Simulation summary

At the PBEsol on r2SCAN geometries level, tungsten diffusion by exchange with a vacancy in Ru₂Al₃ intermetallic in I4/mmm, tetragonal (substitutional on the Al site, paired with an Al vacancy, chemical potentials limited by the elemental phases or spontaneous vacancy formation, competing compounds neglected) (remark: the same calculation in r2SCAN missed its lab check; diffusion in real samples may be far faster) shows an activation energy of diffusion with equilibrium vacancies (Ru-rich) of 3.36 eV and an activation energy of diffusion with equilibrium vacancies (Al-rich) of 4.48 eV.
At the HSE06 on r2SCAN geometries level, Nb-substituted rutile GeO₂ (P42/mnm) ([Nb] = 2.2×10²¹ cm⁻³, 6.25% of Ge sites) (neutral dopants arranged periodically, fixed undoped r2SCAN cell, without spin-orbit interaction) (remark: not checked against measurements) shows a magnetic moment per dopant of 1 μB, a magnetic moment on Nb of 0.78 μB and a magnetic moment on Nb's neighbors of -0.06 μB.
According to r2SCAN on HSE06 geometries, cadmium incorporated on the magnesium sublattice (Cd_Mg) in B1 magnesium oxide (charge +1, spin 1/2, about D2h symmetry, nucleus: Mg with 6 O at 2.05 to 2.12 Å, 2.12 Å from the atom with the most spin, mean of 2 alike) has a quadrupole coupling eQVzz/h of ²⁵Mg of 1.40 MHz and a net spin on the atom (in its Voronoi cell) of 0.005 electrons.
At the r2SCAN level, an O vacancy near the interface of ZrO2/SiO2 on Si(001) (2.7 Å into the amorphous SiO2 from interface 3, the second interface of SiO2 with ZrO2, at a site bonded to 1 Si + 1 Zr) (remark: one site in one model; includes a wider rearrangement of the stack; the same calculation in HSE06 missed its lab check) shows a transition level above valence band of Si (+2/+1) of 0.02 eV.
According to PBEsol, a (001) superlattice of perovskite CaTiO3 and CaZrO3 (1 and 1 cation planes in turn, stress-free) (remark: not checked against measurements) has an energy relative to 0.5 perovskite CaTiO3 + 0.5 perovskite CaZrO3 of 68.5 meV per formula unit.
According to HSE06-D3//r2SCAN+rVV10, RuO₄ adsorption on Si(100)-2×1 with a single F on each atom of every dimer (associative (non-dissociative) adsorption at 0.85 nm⁻²) (remark: not checked against measurements; at best metastable, as a reacted form is lower in r2SCAN+rVV10) has an adsorption energy (negative if bound) of -0.53 eV.
According to r2SCAN+rVV10//rev-vdW-DF2, dissociation of adsorbed SiHCl₃ into SiHCl₂* and Cl* on Si-terminated MoSi₂(112) (tetragonal phase) bearing 8.1 CO per nm² (surface cell area 1.24 nm²) (remark: the same calculation in rev-vdW-DF2 missed its lab check on clean surfaces' barriers; the surface itself rearranges; the layer rearranges into a lower form than its reference; an adsorbed state may be short-lived; the layer has a lower arrangement that the search missed; the barrier may be too high, as the path starts above the reactants' lowest state; counts from the reactant's rearranged layer; the top may be too high, as its layer is in a higher form than the reactant's; may include a further rebuilding of the surface; a lower path, on which other bonds change too, may exist) has an activation barrier from the adsorbed reactant of 2.02 eV.
According to LDA, the 8-formula-unit SrTiO₃ perovskite supercell with 6 Ba substituted for Sr and 6 Zr for Ti (single SQS, zero stress, space group Cm, pseudocubic a ≤ b ≤ c) (remark: not checked against measurements; the cell is polar, so this may be a frozen ferroelectric's response; omits the quantum motion that keeps real SrTiO3 non-polar; includes local shifts around the defects) has an ionic polarization from formal charges of 7.8 μC/cm².
At the RPBE//r2SCAN+rVV10 level, the etch step *Ga + *NH2 + HF(g) + HF(g) → *Ga-F + HF(g) + NH3(g) (HF turning NH2 into NH3, with a second HF as the proton's relay) on NH₂- and H-covered (101̄0) face of GaN (one NH₂ on each topmost gallium, one H on each topmost nitrogen) (0.99 nm² surface cell) (remark: not checked against measurements; a higher saddle may lie on the way; the saddle covers only a later part of the step; the saddle covers only part of the step) shows an activation barrier (from the start of the path) of 0.90 eV, a transition-state energy (relative to the separated reactants) of -0.55 eV, a reverse barrier (from the adsorbed products) of 0.75 eV and an overall barrier (largest rise from any state to a later one, desorption included) of 0.90 eV.
At the DD-PBE0 on HSE06 geometries level, Ge on Al's site next to interstitial H in wurtzite AlN in P63mc (charge -1, spin 1/2, about Cs symmetry, nucleus: N with 3 Al at 1.85 to 1.89 Å and 1 Ge at 2.01 Å, 2.01 Å from the atom with the most spin, mean of 2 alike) (remark: this charge is never the stable one) shows an isotropic ¹⁴N hyperfine coupling a of 39.5 MHz, an axial ¹⁴N hyperfine coupling b (A∥ = a + 2b) of 4.71 MHz, a quadrupole coupling eQVzz/h of ¹⁴N of 1.33 MHz and a net spin on the atom (in its Voronoi cell) of 0.102 electrons.
According to rev-vdW-DF2, the Langmuir–Hinshelwood step IrF₆* + H* → IrF₅* + HF* on the (211) surface of Ir precovered with 5.5 H per nm² (surface cell area 1.09 nm²) (remark: this method missed its lab check on clean surfaces' barriers; only an estimate, as no saddle converged) has an activation barrier from the separately adsorbed reactants of 0.80 eV.
At the DD-r2SCAN level, the germanium–nitrogen complex (Ge_In–N_O) in bixbyite indium oxide in Ia3̄, cubic (most stable geometry for each charge state) (remark: not checked against measurements) shows a lowest principal value of the elastic dipole (positive if it expands the crystal) (charge 0) of -11.5 eV, a middle principal value of the elastic dipole (positive if it expands the crystal) (charge 0) of -11.2 eV and a highest principal value of the elastic dipole (positive if it expands the crystal) (charge 0) of -8.0 eV.
According to PBEsol, a 6-atom Mg cluster on bare β-Si3N4(0001) (lowest form found, unreacted with the surface) (remark: the same calculation in r2SCAN+rVV10 missed its lab check; the intact adatom is only metastable; the surface is metastable, as it has a lower form; the flat form isn't level) has a binding energy per atom against isolated adatoms (positive if bound) of -0.21 eV.
At the ωB97M-V/SMD//B3LYP-D4 level, aqueous-phase oxidative attack of H₂SO₅ on the Ge–Ge bond of a Ge(GeH₃)(OH)₂-GeH₃ cluster representing germanium (stepwise oxidation by 1 molar preassociated etchant with 3 added explicit waters) (remark: this method missed its lab check; probably too high, as this functional overestimates saddles with a long O-O bond; ωB97M-V's barriers for Ge and SiGe are far above those from measured etch rates) shows a gas-phase electronic part of the Gibbs energy barrier at 25 °C of 136.3 kJ/mol, a continuum solvation part of the Gibbs energy barrier at 25 °C of -24.5 kJ/mol, a zero-point part of the Gibbs energy barrier at 25 °C of -7.3 kJ/mol, a thermal enthalpy part of the Gibbs energy barrier at 25 °C of 0.2 kJ/mol and an entropic (-TΔS) part of the Gibbs energy barrier at 25 °C of -1.3 kJ/mol.
At the optB88-vdW//rev-vdW-DF2 level, the reaction HI* → H* + I* on Al-terminated Al3Ti(110) precovered with 6.4 I per nm² (1.4 nm² cell) (remark: the same calculation in rev-vdW-DF2 missed its lab check on clean surfaces' barriers; the layer has a lower arrangement that the search missed) shows an activation barrier from the adsorbed reactant of 0.75 eV, an energy of the transition state relative to the gas-phase reactant of 0.41 eV and an energy of the transition state less that on the clean surface, both relative to the gas of 0.76 eV.
At the PBE0-D3(BJ)//ωB97X-D3(BJ) level, the reactant complex of the gas-phase protolysis Rh(C2H4)2Cp + HBr → Rh(C2H4)2Br + CpH (singlet) (remark: not checked against measurements) shows an enthalpy at 298 K relative to the separated reactants of -32.9 kJ/mol.